First-principles data

r2SCAN shifted to the HSE06 gap run on Na3 Rh2 S6 V1 (C2/m, #12) finished: refractive index at 589 nm (perpendicular to the ab plane) = 2.60, refractive index at 589 nm (along b) = 3.25, refractive index at 589 nm (along a) = 3.26
r²SCAN run on Ba2 O6 Sr1 W1 (C2/m, #12) finished: distance to the next valence band = 0.13 eV